First-principles data

| formula | symmetry | method | result | measured |
|---|---|---|---|---|
| Bi2MgO6 (bismuth magnesium oxide) | P-31m | DFT (r2SCAN) | crystallographic density Dx 7.71 g/cc; energy relative to the most stable decomposition products 119 meV/atom; cohesive energy (E_coh) 3.87 eV/atom | - |
| NaBaB3O6 | C2221 | DFT-PBEsol | crystallographic density Dx 3.32 g/cc; energy relative to the most stable decomposition products 59 meV/atom | - |
| Pd3S8 (palladium sulfide) | R-3 | DFT (r2SCAN) | crystallographic density Dx 4.74 g/cc; energy relative to the most stable decomposition products 57 meV/atom; cohesive energy (E_coh) 3.49 eV/atom; DOS(EF) 0.39 per eV per atom | - |
| cubic Ca2Si | - | DFT (r2SCAN) | crystallographic density Dx 1.96 g/cc; energy relative to the most stable decomposition products -44 meV/atom; cohesive energy (E_coh) 3.50 eV/atom | Ca2Si (Pnma): density 2.12 g/cm³ (X-ray density) |
| Nb2AuN (niobium gold nitride) | Cmcm | DFT-PBEsol | crystallographic density Dx 11.75 g/cc; energy relative to the most stable decomposition products 24 meV/atom; DOS(EF) 0.53 per eV per atom | - |
| Mn-Fe-Co compound Mn4FeCo3 | Immm | DFT (r2SCAN) | crystallographic density Dx 7.76 g/cc; energy relative to the most stable decomposition products 58 meV/atom; cohesive energy (E_coh) 4.14 eV/atom; DOS(EF) 0.25 per eV per atom | - |
| SrY2Se4 | Pnma | r2SCAN+rVV10 | crystallographic density Dx 5.01 g/cc; energy relative to the most stable decomposition products -34 meV/atom; cohesive energy (E_coh) 5.34 eV/atom | density 5 g/cm³ (CaFe2O4 type, X-ray density) |
| Na2HfGeO5 | Cmc21 | r2SCAN+rVV10 | crystallographic density Dx 5.37 g/cc; cohesive energy (E_coh) 5.62 eV/atom | - |
| Zr-Zn-Al compound Zr8ZnAl5 | Cmmm | DFT (r2SCAN) | crystallographic density Dx 5.64 g/cc; energy relative to the most stable decomposition products -4 meV/atom; cohesive energy (E_coh) 5.12 eV/atom; DOS(EF) 0.51 per eV per atom | - |
| Pd4Be3Si (palladium beryllium silicide) | Im-3m | DFT (r2SCAN) | crystallographic density Dx 8.42 g/cc; energy relative to the most stable decomposition products 51 meV/atom; cohesive energy (E_coh) 4.57 eV/atom; DOS(EF) 0.38 per eV per atom | - |
| Sr2Ir6TlGe2Si2As2 | I4/mmm | DFT (r2SCAN) | crystallographic density Dx 10.63 g/cc; cohesive energy (E_coh) 5.38 eV/atom; DOS(EF) 0.24 per eV per atom | - |
| KAc3Te4 (potassium actinium telluride) | P63/mmc | r2SCAN+rVV10 | crystallographic density Dx 6.56 g/cc; energy relative to the most stable decomposition products 13 meV/atom; cohesive energy (E_coh) 4.56 eV/atom; DOS(EF) 0.40 per eV per atom | - |
| Ca2Rh12As7 (calcium rhodium arsenide) | P-6 | r2SCAN+rVV10 | crystallographic density Dx 9.36 g/cc; energy relative to the most stable decomposition products 6 meV/atom; cohesive energy (E_coh) 5.27 eV/atom; DOS(EF) 0.61 per eV per atom | - |
| Gd4GaTe3 (gadolinium gallium telluride) | P2/c | DFT (r2SCAN) | crystallographic density Dx 7.55 g/cc; energy relative to the most stable decomposition products 4 meV/atom; cohesive energy (E_coh) 4.60 eV/atom; DOS(EF) 0.34 per eV per atom | - |
| Ag2Te3O8 | P21/c | DFT (r2SCAN) | crystallographic density Dx 6.01 g/cc; energy relative to the most stable decomposition products 38 meV/atom; cohesive energy (E_coh) 3.54 eV/atom | - |
| Ba2PdSi (barium palladium silicide) | P21/m | DFT (r2SCAN) | crystallographic density Dx 5.35 g/cc; energy relative to the most stable decomposition products 29 meV/atom; cohesive energy (E_coh) 3.81 eV/atom; DOS(EF) 0.30 per eV per atom | - |
| Hf-Ir-Ga compound HfIr5Ga2 | P4/mmm | DFT (r2SCAN) | crystallographic density Dx 17.66 g/cc; energy relative to the most stable decomposition products 265 meV/atom; cohesive energy (E_coh) 6.34 eV/atom; DOS(EF) 0.58 per eV per atom | - |
| LiTi16Ta5C14O9 | P31m | DFT (r2SCAN) | crystallographic density Dx 6.68 g/cc; cohesive energy (E_coh) 7.17 eV/atom; DOS(EF) 0.245 per eV per atom | - |
| CuPN2 | I-42d | DFT (r2SCAN) | crystallographic density Dx 5.33 g/cc; cohesive energy (E_coh) 4.48 eV/atom | - |
| Sr-Hg-In compound Sr2Hg5In | Pmmn | DFT (r2SCAN) | crystallographic density Dx 9.77 g/cc; energy relative to the most stable decomposition products 23 meV/atom; cohesive energy (E_coh) 1.49 eV/atom; DOS(EF) 0.47 per eV per atom | - |
| Pt3Ga2Si4 | Pmmn | DFT (r2SCAN) | crystallographic density Dx 9.46 g/cc; energy relative to the most stable decomposition products -9 meV/atom; cohesive energy (E_coh) 5.15 eV/atom; DOS(EF) 0.20 per eV per atom | - |
| Rh-Au-Zn compound Rh3Au3Zn4 | Pmma | DFT (r2SCAN) | crystallographic density Dx 13.15 g/cc; cohesive energy (E_coh) 3.53 eV/atom; DOS(EF) 0.25 per eV per atom | - |
| TiVCN | R3m | DFT (r2SCAN) | crystallographic density Dx 5.57 g/cc; energy relative to the most stable decomposition products 89 meV/atom; cohesive energy (E_coh) 6.63 eV/atom; DOS(EF) 0.43 per eV per atom | - |
| HfCo4B4 (hafnium cobalt boride) | I41/acd | DFT (r2SCAN) | crystallographic density Dx 9.20 g/cc; energy relative to the most stable decomposition products 65 meV/atom; cohesive energy (E_coh) 5.98 eV/atom; DOS(EF) 0.31 per eV per atom | - |